DFT results

crystal & space group & case & theory & remark & isotropic ¹⁷⁵Lu hyperfine coupling a [MHz] & axial ¹⁷⁵Lu hyperfine coupling b (A∥ = a + 2b) [MHz] \\
\hline
monoclinic HfO2 & P21/c & Lu on Hf's site next to Ta on Hf's site, charge -1, spin 1/2, about C1 symmetry, nucleus: Lu with 7 O at 2.15 to 2.35 Å, part of the defect, 3.3 Å from the atom with the most spin & r²SCAN on HSE06 geometries & the isotropic part lacks core polarization & 9.79 & 0.63 \\